Crystal	System	Theory	Remark	Ionization rate constant Kiz for Maxwellian electrons at Te = 2 eV [m³/s]	Ionization rate constant Kiz for Maxwellian electrons at Te = 3 eV [m³/s]
gaseous CoF2(OH)	name: difluoro(hydroxo)cobalt	binary-encounter-Bethe (BEB) theory on Hartree-Fock orbitals with an ωB97M-V threshold	not checked against measurements	1.7e-17	2.7e-16